Simulation summary

LaAgO2 (P-6m2) (-1.5% (0001) biaxial strain) was studied in r²SCAN (remark: doubtful: so small a gap may close between the k-points), where its calculated band gap equals 0.09 eV.
Within GGA-PBEsol, La2YAl3O9 (Cmmm) (+2.4% (001) biaxial strain) is found to have a mean electron mass of 0.49 m_e.
Within r2SCAN+D3(BJ), ordered ZnTe0.75Se0.25 (P-43m) is found to have a hole mass (harmonic mean over directions) of 0.240 m_e.
CrFeI4 (Cm) was studied in rev-vdW-DF2, where its density of states within about 0.2 eV of the Fermi level equals 1.011 states/eV per atom, its spin polarisation near the Fermi level equals -13.75 % and its largest spin moment on one atom equals 3.615 μB.